Simulation summary

formula, space group, system, functional, result
Al3Cu2Rh(110) surface, P4/mmm, 10.7 Å slab, r2SCAN meta-GGA, surface energy per unit area 1.26 J m⁻²
Al3CrO8Zn2, R-3m, "neutral missing Al atom (v_{Al}), supercell of 28 atoms", TASK, total magnetic moment per cell 3 μ_B; maximum atom-resolved spin moment 2.049 μ_B